Computed values

Calculations on Zn substituting for Al (next to 6 Al and 8 Ni) in PtNi2CuAl4 (space group P4mm) (1 in 16) with r²SCAN+SOC yield a density of states within about 0.4 eV of the Fermi level of 0.347 states/eV per atom.

Calculations on ordered Mo1.5W1.5Ir2Ni (space group Imm2) with BEEF-vdW yield a density of states within about 0.4 eV of the Fermi level of 0.804 states/eV per atom.

Calculations on a neutral Cu interstitial in Al2NP (space group P-4m2) (32-atom cell, from the pure elements) with hybrid DFT (HSE06) (remark: doubtful: it includes the strain energy of another functional's geometry) yield a defect formation energy of 1.35 eV.

Calculations on a neutral vanadium-on-Sc antisite in ScVF6 (space group Fm-3m) (32-site supercell, all Δμ = 0 relative to the elemental phases) with DFT (r2SCAN) (remark: doubtful: the cells may be in different spin or electronic states, so their differences needn't come from the stated change) yield a defect formation energy of 3.90 eV.